Computed values

formula & system & theory & remark & initial-state chemical shift of the O 1s binding energy from its mean in the defect-free film [eV] & change in the atom's initial-state O 1s binding energy on introducing the defect [eV] \\
\hline
a-InGaZnO (In:Ga:Zn = 3:1:2) & O atom (bonded to 2 In and 1 Ga; 2.56 Å from the defect) at an O vacancy holding two H (charge +2; as one H on metal and a hydroxyl; the missing O was bonded to 4 In; nearest metals In at 2.1 Å, In at 2.3 Å, In at 2.3 Å, In at 2.6 Å and Ga at 3.5 Å) & r2SCAN & not checked against measurements; a learned potential made the glass; without the cell's charged background, about 0.2 eV higher per unit of positive charge; with the core hole its sign may differ & 0.55 & 0.50 \\
amorphous In-Ga oxide (In:Ga = 1:2) & O atom (bonded to 1 In and 2 Ga; 3.17 Å from the defect) at an O vacancy (charge 0; the missing O was bonded to 1 In and 2 Ga; nearest metals Ga at 1.6 Å, In at 1.7 Å, Ga at 1.9 Å, Ga at 3.0 Å and Ga at 3.4 Å) & r2SCAN & not checked against measurements; a learned potential made the glass; with the core hole its sign may differ & 0.47 & -0.15 \\
non-crystalline In-Ga oxide of metal composition In:Ga = 1:1 & O atom (bonded to 2 In and 1 Ga; to 3 In and 1 Ga without the defect; 3.72 Å from the defect) at interstitial H (charge +1; as a hydroxyl; nearest metals In at 2.5 Å, In at 2.6 Å, In at 2.7 Å, Ga at 2.8 Å and Ga at 2.8 Å) & r2SCAN & not checked against measurements; a learned potential made the glass; includes a lasting rearrangement of the glass; without the cell's charged background, about 0.2 eV higher per unit of positive charge; with the core hole its sign may differ & 0.97 & 0.34 \\
amorphous In-Ga-Zn oxide (In:Ga:Zn = 3:2:1) & O atom (bonded to 1 Ga and 3 Zn; 2.70 Å from the defect) at interstitial H (charge -1; as a hydroxyl; nearest metals In at 2.4 Å, Zn at 2.4 Å, In at 2.5 Å, Ga at 2.6 Å and In at 3.1 Å) & r2SCAN & not checked against measurements; a learned potential made the glass; metals trap two of the electrons, and in HSE06 such forms are almost never as stable as charge +1; without the cell's charged background, about 0.2 eV higher per unit of positive charge; with the core hole its sign may differ & -0.14 & 0.18 \\